Computed values

La4PtIn in F-43m
functional: r²SCAN
magnetization: 0.060 T
degree of spin polarisation at the Fermi energy: 23 %

Nb₃SIBr₃Cl₃ in P3m1, trigonal
functional: r2SCAN+rVV10
electron occupation of the 4p subshell per bromine atom: 5.3
mean energy of the filled bromine 4p states measured from the valence band edge: -3.03 eV
electron occupation of the 3p subshell per chlorine atom: 5.2
mean energy of the filled chlorine 3p states measured from the valence band edge: -4.66 eV

Cs₂Hg₂NiBr₈ in P1̄, triclinic
functional: r2SCAN+U+rVV10
paramagnetic Curie–Weiss temperature: -13 K

Ag₂Nb₂(P₂O₇)₃ in P6₃/m, hexagonal
functional: r²SCAN
convex hull distance ΔE_hull: 0.0 meV/atom
E_coh: 5.45 eV per atom
mass density: 3.36 g/cm^3